Computed values

[DFT (PBEsol)] antifluorite IrK2Br6: volume = 29 Å³ per atom
[hybrid DFT (HSE06)] CdO, (110)-oriented film, thickness of about 11 Å, with substitution of the outermost Cd by Zn: electron affinity = 4.8 eV
[r2SCAN+D3(BJ)] monoclinic Ti2WHfO8 in C2/m, neutral tungsten on the titanium site (W_Ti), supercell of 36 atoms: density of states within about 0.4 eV of the Fermi level = 0.287 states/eV per atom, spin polarisation near the Fermi level = 72.86 %, net spin moment of the cell = 7.997 μB, largest spin moment on one atom = 0.889 μB
[DFT (PBEsol)] K2LaO6I in Fm-3m, neutral I vacancy, 40-atom cell (remark: doubtful: the moment doesn't fit the electron count, so bands are partly filled on this k-mesh): net spin moment of the cell = 0.842 μB, largest spin moment on one atom = 0.058 μB
[DFT (PBEsol)] tetragonal BiTb2O2 in I4/mmm: volume = 20 Å³ per atom
[DFT (PBEsol)] orthorhombic IrV2WO8 in Imm2, (010) surface, 9.9 Å thick film: net magnetic moment = 0.2 μB per atom
[HSE03] pyrite-type PdN2, (110) surface, 3.4 Å thick film: ionization potential = 4.7 eV
[TM] NiCu2Sn4 in C2/m, (010) surface, 10.3 Å film: theoretical band gap = 0.0 eV